trigonal TiO2 (titanium dioxide) [#152], -0.5% uniaxial strain along [0001]; GFN1-xTB (tight binding) (remark: doubtful); direction-averaged hole mass mh (harmonic mean): 2.610 m0; vs expt.: unstrained TiO2 (anatase, I41/amd): hole mass 0.8 m_e (298 K)
fluorite strontium chloride, on the lattice of BaCl2; RPBE; direction-averaged hole mass mh (harmonic mean): 1.429 m0
monoclinic ordered GeS0.5Se0.5 [#11], +1.5% uniaxial strain along [010]; rev-vdW-DF2; direction-averaged hole mass mh (harmonic mean): 0.455 m0; strain energy per atom: 0.776 meV atom⁻¹; axial stress under uniaxial loading (tensile positive): 0.785 GPa
SiO2 [P6222], -1% biaxial strain in the (10-10) plane; PBEsol (remark: doubtful); direction-averaged hole mass mh (harmonic mean): 2.452 m0
rhombohedral gallium fluoride; optB88-vdW; direction-averaged hole mass mh (harmonic mean): 3.528 m0; Voigt–Reuss–Hill shear modulus: 48.29 GPa; polycrystalline Young's modulus (Hill): 115.4 GPa; elastic stiffness c11: 111.3 GPa; elastic stiffness c12: 8.65 GPa
trigonal Ga3Al3P2As4 [#156]; PBE; direction-averaged hole mass mh (harmonic mean): 0.207 m0
rhombohedral Mg3Zn4O7 [#160], R3m order with 29% unlike pairs; PBEsol; direction-averaged hole mass mh (harmonic mean): 0.819 m0
tapiolite-(Mn) (manganese tantalate); PBEsol (remark: doubtful); direction-averaged hole mass mh (harmonic mean): 1.601 m0
trigonal Cu2ScGaO4 [#164]; LDA (remark: doubtful); direction-averaged hole mass mh (harmonic mean): 1.206 m0
tetragonal RbNaO [#129]; PBEsol; direction-averaged hole mass mh (harmonic mean): 2.820 m0
vacancy-ordered double perovskite rubidium hexabromoplatinate; PBEsol (remark: doubtful); direction-averaged hole mass mh (harmonic mean): 1.018 m0
Ge5SiN8 [F-43m], +2% biaxial strain in the (111) plane; PBE (remark: doubtful); direction-averaged hole mass mh (harmonic mean): 0.723 m0
defect chalcopyrite mercury thiogallate, +2% uniaxial strain along [001]; SCAN; direction-averaged hole mass mh (harmonic mean): 0.416 m0
tetragonal SrPbTi2O6 [#123]; r2SCAN (remark: doubtful); direction-averaged hole mass mh (harmonic mean): 1.409 m0
tetragonal La2NClI2 [#115]; PBEsol; direction-averaged hole mass mh (harmonic mean): 1.649 m0
Li8S3O [Pm-3m], +0.75% biaxial strain in the (001) plane; PBE; direction-averaged hole mass mh (harmonic mean): 0.800 m0; strain energy per atom: 0.523 meV atom⁻¹; average in-plane stress (tensile positive): 0.822 GPa